With r²SCAN+SOC, we obtain for electrons in Ba3CaTa2O9 (P-3m1) a peak relaxation-time-normalized power factor at 300 K with S at least 100 μV K⁻¹ in absolute value of 14 ×10¹⁰ W/(m K² s). Calculations on Ag3SiP7 (P21/m, no. 11) with r²SCAN+SOC (remark: The undoped crystal's own electrons and holes change the coefficient by 10 μV/K or more up to 10¹⁸ per cm³ at 600 K and up to 10¹⁹ at 900 K, and the second set's often at heavier doping and lower temperature too. Those values hang on the gap, and on giving electrons and holes the same relaxation time. r2SCAN usually makes a gap too narrow. HSE06 gives these bands a gap of 0.96 eV) yield an undoped Seebeck coefficient α at 300 K (scattering rate ∝ DOS) of -525 uV/K, an undoped Seebeck coefficient α at 600 K (scattering rate ∝ DOS) of -196 uV/K and an undoped Seebeck coefficient α at 900 K (scattering rate ∝ DOS) of -94 uV/K. With r2SCAN, we obtain for wurtzite ZnSe (P63mc) a binding energy Eb of the Frohlich hole polaron of 28 meV and an electron polaron binding energy (Fröhlich model) of 12 meV. Calculations on cadmium tetraphosphide (P21/c, no. 14) with r2SCAN yield an average self-force constant of Cd of 58 N/m and an average self-force constant of P of 191 N/m. With HSE06+SOC, we obtain for negative charge carriers (e⁻) in Li4SeO5 (C2/c, no. 15) a thermopower at 900 K for a doping level of 1e+18 cm⁻³ of -599 uV/K, a thermopower at 900 K for a doping level of 1e+19 cm⁻³ of -402 uV/K, a thermopower at 900 K for a doping level of 1e+20 cm⁻³ of -212 uV/K and a thermopower at 900 K for a doping level of 1e+21 cm⁻³ of -68 uV/K. Calculations on α-silver gallium oxide (600 K) with r2SCAN yield a phonon frequency below which 50% of the heat is carried of 98 cm^-1 and a phonon frequency below which 90% of the heat is carried of 261 cm^-1. With HSE06+SOC, we obtain for negative charge carriers (e⁻) in MgCu4Sn (F-43m, no. 216) a thermopower at 600 K for a doping level of 1e+18 cm⁻³ of 11 uV/K, a thermopower at 600 K for a doping level of 1e+19 cm⁻³ of 11 uV/K, a thermopower at 600 K for a doping level of 1e+20 cm⁻³ of 11 uV/K and a thermopower at 600 K for a doping level of 1e+21 cm⁻³ of 6 uV/K. With r²SCAN+rVV10 and r²SCAN, we obtain for Sc2TeS2 (Immm) an average LO phonon energy of 40 meV.